We ran r2SCAN on Sc2Hf2Zr (R-3m) and found that its DOS(EF) is 1.26 per eV per atom.
We ran r2SCAN on the sodium lithium cerium sulfide Na₄LiCe₃S₈ (R-3m) and found that its DOS(EF) is 0.86 per eV per atom.